DFT results

Q: What does r2SCAN+SOC give for a neutral vacancy on the hafnium sublattice (next to 3 C and 3 N) in Hf2ZrCN2 (P3m1, no. 156) (simulation box of 24 atoms)?
A: The density of states within about 0.4 eV of the Fermi level is 0.154 states/eV per atom.

Task: estimate the DFT (PBEsol) result for cobalt-site iron in CoAgCu2 (P3m1, no. 156) (25% Fe doping).
Answer: density of states within about 0.4 eV of the Fermi level 0.679 states/eV per atom, spin polarisation near the Fermi level -49.53 %, net spin moment of the cell 7.845 μB and largest spin moment on one atom 2.809 μB